Simulation summary

r2SCAN run on ordered Mg₀.₆₂₅Hg₀.₃₇₅ (P6₃/mcm), neutral mercury antisite on the magnesium site (HgMg) (8-fold site), simulation box of 32 atoms finished: mean outward NN displacement Δr around the defect = 0.058 angstrom, maximum atomic displacement in the host lattice = 0.095 angstrom
LDA run on Ag₄WO₄ (I4/mmm), (001)-oriented surface, 4.8-Å-thick slab finished: valence band maximum below the vacuum level = 5.46 eV